Simulation summary

Formula	Space group	System	Method	Remark	Average volume per atom [A^3/atom]
Ta3TiSi8	C222	-1.2% uniaxial strain along [010]	PBEsol	-	14.1
MgZn3O4	P3m1	-1.2% biaxial strain in the (0001) plane	PBEsol	-	11.7
tetragonal Pb₂HfNbO₆	P4/mmm, no. 123	+1.2% isotropic strain within the (110) plane	PBEsol	-	13.7
V3Mn3Tl4O12	F222	-	PBE+U	-	14.0
orthorhombic ordered Cd₀.₅Zn₀.₅S	Ima2, no. 46	-	Stillinger-Weber (force field)	-	22.2
orthorhombic Sb₂SSeI₂	Pmn2₁, no. 31	-2.4% uniaxial deformation along [010]	MACE-MPA-0+D3(BJ) (machine-learned potential)	-	30.6
trigonal Au₂Cu	P3̄m1, no. 164	-	SevenNet-l3i5 (machine-learned potential)	-	16.3
tetragonal Nb₂W₂CN	P4mm, no. 99	-	PET-OMat-S (machine-learned potential)	-	13.0
orthorhombic RhCo₂Ni	Pmm2, no. 25	-	PBE	-	11.9
rhombohedral ScInH₂F₂	R3m, no. 160	-	vdW-DF-cx	-	15.6
orthorhombic LiAlTaP₃	Ama2, no. 40	-	PET-MAD-S 1.6 (machine-learned potential)	-	20.0
trigonal NbW₂C₂N	P3m1, no. 156	+1% isotropic strain within the (0001) plane	LDA	-	10.5
monoclinic GeCSi₆	Pm, no. 6	-	PBE	-	18.0
cubic Ba₂RuSnO₆	Fm3̄m, no. 225	-	PBEsol	-	13.4
tetragonal ordered HgSe₀.₅Te₀.₅	P4̄m2, no. 115	-	PET-OMAD-S (machine-learned potential)	-	31.7
Sb5Al3P4As4	P1	-	r2SCAN	doubtful: it relaxed to a cell whose proportions differ from the given one's by over 8%	26.4